First-principles data

PBEsol + transition-state theory with r2SCAN vibrations gives substitutional Si on the Ta sublattice paired with a single Ta vacancy in Ta2Si (No. 140) (remark: the same calculation in r2SCAN missed its lab check on diffusion in compounds; a lower path may exist) a log10 of the defect's own diffusion coefficient in cm²/s at 300 °C (along c) of -30.1.

r2SCAN + transition-state theory with r2SCAN vibrations gives Cu vacancy in CuAl2 (I4/mcm) (remark: this method missed its lab check on diffusion in compounds) a log10 of the defect's own diffusion coefficient in cm²/s at 300 °C (in the basal plane) of -13.5.

RPBE + transition-state theory with r2SCAN vibrations predicts that the Al adatom on Al/Ni-terminated D513 Ni2Al3(11-20) (ideal cut) (remark: the same calculation in r2SCAN missed its lab check on pure metals' adatoms; its lowest form is Al on Ni's site plus Ni adatom; this ideal face wouldn't be stable in equilibrium) has a log10 of the defect's own diffusion coefficient in cm²/s at 300 °C (across [001]) of -10.6.

PBEsol + transition-state theory with r2SCAN vibrations predicts that the Si vacancy on Si-terminated CsCl-type RuSi(210) (ideal cut, lowest-energy termination) (remark: the same calculation in r2SCAN missed its lab check on pure metals' adatoms; this ideal face wouldn't be stable in equilibrium) has a log10 of the defect's own diffusion coefficient in cm²/s at 300 °C (across [001]) of -21.8, a log10 of the surface mass-transport diffusivity δD in cm³/s at 100 °C (across [001], stoichiometric crystal) of -45.4, a log10 of the surface mass-transport diffusivity δD in cm³/s at 300 °C (across [001], stoichiometric crystal) of -32.8 and a log10 of the surface mass-transport diffusivity δD in cm³/s at 400 °C (across [001], stoichiometric crystal) of -29.3.